Computed values

1. amorphous InGaZnO4 (cooled at 270 K/ps), Zn atom (bonded to 4 O; 3.01 Å from the defect) at interstitial H (charge -1; as H on metal; nearest metals Zn at 1.6 Å, In at 1.8 Å, Ga at 2.5 Å, Zn at 3.0 Å and In at 3.2 Å): r²SCAN (remark: such values missed their lab check; a learned potential made the glass; usually not the lowest form at this charge) quadrupole coupling C_Q of ⁶⁷Zn 17.1 MHz, field-gradient asymmetry η 0.70